DFT results

NiZnF4 (Cmmm) / r2SCAN+U / vibrational free energy (50 K) 51 meV/atom / vibrational free energy (100 K) 49 meV/atom / vibrational free energy (200 K) 38 meV/atom / vibrational free energy (298 K) 18 meV/atom / vibrational free energy (600 K) -81 meV/atom / vibrational free energy (1000 K) -271 meV/atom
AlMgLiH6 (P321) / r²SCAN / energy of formation -0.25 eV/atom; vs measured: formation enthalpy = -186.4 kJ/mol, or -0.2147 eV/atom
BaAu2P4 (Fddd) / HSE06+SOC / undoped Seebeck coefficient (a, 600 K) 392 μV/K / undoped Seebeck coefficient (a, 900 K) 304 μV/K / undoped Seebeck coefficient (b, 600 K) 168 μV/K / undoped Seebeck coefficient (b, 900 K) 134 μV/K / undoped Seebeck coefficient (c, 600 K) -835 μV/K / undoped Seebeck coefficient (c, 900 K) -615 μV/K
CuSeO4 (C2/c), temperature: 300 K / r²SCAN / cubic forces at classical thermal displacements percent of harmonic 16 / four phonon percent of heat carrying phonons scattering 17 / tunnelling percent of conductivity 5
Ir2ZnSe4 (Fd-3m), conduction-band electrons / r2SCAN+SOC (remark: The undoped crystal's own electrons and holes change the coefficient by 10 μV/K or more up to 10¹⁹ per cm³ at 900 K, and the second set's often at heavier doping and lower temperature too. Those values hang on the gap, and on giving electrons and holes the same relaxation time. r2SCAN usually makes a gap too narrow. HSE06 gives these bands a gap of 1.59 eV) / Seebeck coefficient at 300 K (doping 1e+18 per cm³) -497 μV/K / Seebeck coefficient at 300 K (doping 1e+19 per cm³) -302 μV/K / Seebeck coefficient at 300 K (doping 1e+20 per cm³) -131 μV/K / Seebeck coefficient at 300 K (doping 1e+21 per cm³) -55 μV/K
Au2SeS (Cm) / r2SCAN+rVV10 / isochoric specific heat at 298 K 0.184 J/(g K)
HgAg2SiTe3Se (Cm) / r2SCAN and r2SCAN+rVV10 / static permittivity 14.4
Cd3BeTe4 (P-43m) / r2SCAN+rVV10 / highest phonon frequency 406 cm-1 / highest longitudinal phonon frequency at gamma 406 cm-1 / mean phonon frequency 139 cm-1 / Debye temperature of the mean phonon frequency 267 K / widest phonon gap 213 cm-1 / zero point energy 25.9 meV/atom
FeNaO2 (Pna2_1), temperature: 600 K / r2SCAN+U / median free path (heat carriers) 18 nm / median speed (heat carriers) 2.8 km/s / median lifetime (heat carriers) 5.3 ps
FePS (Pmn2_1), temperature: 600 K / r²SCAN / frequency below which heat is carried (50%) 164 cm-1 / frequency below which heat is carried (90%) 283 cm-1
RbVH2P2O6 (Cmc2_1) / r2SCAN+U / vibrational free energy (50 K) 114 meV/atom / vibrational free energy (100 K) 112 meV/atom / vibrational free energy (200 K) 103 meV/atom / vibrational free energy (298 K) 88 meV/atom / vibrational free energy (600 K) 13 meV/atom / vibrational free energy (1000 K) -134 meV/atom
WIn6MgO12 (P-1) / r2SCAN+U / vibrational free energy (50 K) 62 meV/atom / vibrational free energy (100 K) 61 meV/atom / vibrational free energy (200 K) 51 meV/atom / vibrational free energy (298 K) 34 meV/atom / vibrational free energy (600 K) -55 meV/atom / vibrational free energy (1000 K) -229 meV/atom
La5Cu5O13 (P4/m) / r²SCAN / calculated band gap 0.00 eV
β-BeO, temperature: 300 K / r²SCAN / cubic forces at classical thermal displacements percent of harmonic 13 / four phonon percent of heat carrying phonons scattering 4 / tunnelling percent of conductivity 0.00
PrOI (P4/nmm) / r2SCAN and r2SCAN+rVV10 / electronic permittivity 4.50 / ionic permittivity 6.09 / refractive index 2.12 / birefringence 0.150 / reflectance below the gap 0.129 / electronic polarisability 9.98 Å³ per formula unit
Sr2BN2F (Pnma), at 300 K / r²SCAN / lattice thermal conductivity 3.0 W/(m K) / isotopically pure lattice thermal conductivity 3.0 W/(m K) / lattice thermal conductivity in 100 nm grains 2.3 W/(m K) / lattice thermal diffusivity 1.5 mm²/s / isochoric heat capacity 1.97 MJ/(m³ K) / heat capacity weighted anharmonic linewidth percent of frequency 2.5
sulvanite NbCu3S4 (P-43m), temperature: 600 K / r²SCAN / cubic forces at classical thermal displacements percent of harmonic 25 / four phonon percent of heat carrying phonons scattering 17 / tunnelling percent of conductivity 7
Ag2TeF6 (P4_2/mnm), p-type conduction / HSE06+SOC / highest power factor over relaxation time (300 K) 14 ×10¹⁰ W/(m K² s) / highest power factor over relaxation time (600 K) 26 ×10¹⁰ W/(m K² s) / highest power factor over relaxation time (900 K) 37 ×10¹⁰ W/(m K² s)
Ni4Ge3Si (P2_1/m), temperature: 600 K / r²SCAN / frequency below which heat is carried (50%) 69 cm-1 / frequency below which heat is carried (90%) 145 cm-1
Ba2ScGaS5 (Cmc21) / r²SCAN / refractive indices for light polarised (along a) 2.394 / refractive indices for light polarised (along b) 2.281 / refractive indices for light polarised (along c) 2.270
Ca2Ge7O16 (P-4b2) / r²SCAN / rms displacement at 298 K (Ca, c) 0.096 Å / rms displacement at 298 K (Ca, perpendicular to c) 0.093 Å / rms displacement at 298 K (Ge, c) 0.064 Å / rms displacement at 298 K (Ge, perpendicular to c) 0.071 Å / rms displacement at 298 K (O, c) 0.081 Å / rms displacement at 298 K (O, perpendicular to c) 0.088 Å
AgLaOSe (P4/nmm), temperature: 300 K / r²SCAN / median speed (heat carriers along the worst direction) 2.1 km/s / median lifetime (heat carriers along the worst direction) 15 ps
MgCN2 (R-3m), p-type conduction / r2SCAN+SOC / Seebeck coefficient at 600 K (doping 1e+18 per cm³) 737 μV/K / Seebeck coefficient at 600 K (doping 1e+19 per cm³) 539 μV/K / Seebeck coefficient at 600 K (doping 1e+20 per cm³) 342 μV/K / Seebeck coefficient at 600 K (doping 1e+21 per cm³) 160 μV/K
Cr4AlNiS8 (F-43m) / r2SCAN and HSE06 / largest longitudinal e 0.07 C/m² / largest longitudinal d 0.6 pC/N / largest shear d 1.1 pC/N / size of hydrostatic d 0.0 pC/N / largest longitudinal g 6.9 mV m/N / largest thickness coupling k2 0.0 %